DFT-r2SCAN predicts that Li substituting for Zn in Ag2ZnI4 [Pmn21] (1 in 4) has a length of lattice vector a of 8.984 Å, a b of 7.707 Å, a lattice constant c of 7.328 Å, a ⟨d⟩ from the doped site to its 4 NNs of 2.745 Å and a change in cell volume per atom of -1.003 %.
DFT-PBEsol gives Mn₂AuN [R3̄m] an E_form of -0.2 eV per atom.